Simulation summary

Ag2InGaTe2Se2 (C2) | r2SCAN+rVV10 | vibrational free energy at 50 K: 20 meV atom⁻¹ | vibrational free energy at 100 K: 12 meV atom⁻¹ | vibrational free energy at 200 K: -17 meV atom⁻¹ | vibrational free energy at 298 K: -58 meV atom⁻¹ | vibrational free energy at 600 K: -228 meV atom⁻¹ | vibrational free energy at 1000 K: -513 meV atom⁻¹